second intermediate in the aqueous cleavage of the Si-Si bond of SiH-Si at a corner of a ten-atom cage cut from silicon and capped with H, as on a (111) face (a cluster model of silicon) by F⁻, 3 further explicit waters, etchant at 1 mol/L, associative path; at this point: with the bond broken and a new group on the center
functional: ωB97M-V/SMD//B3LYP-D4
Si–Si(leaving group) Wiberg bond index: 0.05
central Si atomic charge (IAO): 0.71 e
IAO charge on the leaving Si: -0.26 e
Si-F Wiberg bond order (new bond): 0.55